Calculated properties

Formula  Case  Functional  Remark  ΔH_298 with respect to the isolated reactants [kJ mol⁻¹]
the reactant complex of the gas-phase abstraction Ir(MeCp)(chd) + H → Ir(cyclo[CH2CHCHCHCHCH])(MeCp) + H2  doublet; chd: 1,3-cyclohexadiene  ωB97M-V//ωB97X-D3(BJ)  not checked against measurements  -111.4
reactant complex of the gas-phase ligand exchange SiH3N(CH3)2 + AlH(CH3)2 → SiH4 + Al(N(CH3)2)(CH3)2  singlet state  r2SCAN-D4//ωB97X-D3(BJ)  not checked against measurements  -101.1
product-side complex along the gas-phase abstraction path from WCl<sub>6</sub> + CH<sub>3</sub> to WCl<sub>5</sub> + CH<sub>3</sub>Cl  doublet spin state  ωB97M-V//ωB97X-D3(BJ)  not checked against measurements; strong spin-orbit coupling is left out  -192.4
prereaction complex for the ligand exchange RhCl(CO)<sub>2</sub>(g) + Al(C<sub>2</sub>H<sub>5</sub>)<sub>3</sub>(g) → Rh(C<sub>2</sub>H<sub>5</sub>)(CO)<sub>2</sub>(g) + Al(C<sub>2</sub>H<sub>5</sub>)<sub>2</sub>Cl(g)  singlet state  r2SCAN-D4//ωB97X-D3(BJ)  not checked against measurements  -147.2